Benchmark for GeF2 (P212121)

Density. Calculations give 3.89 g/cm³ with rev-vdW-DF2, 3.909 g/cm³ with rVV10, 3.26 g/cm³ with DFT-HSE06, 3.75 g/cm³ with DFT-r2SCAN, 4.02 g/cm³ with r2SCAN+rVV10, 3.777 g/cm³ with DFT-PBEsol and 3.91 g/cm³ with r2SCAN+D4. Measurements give 3.64 g/cm³ (orthorhombic, 298 K).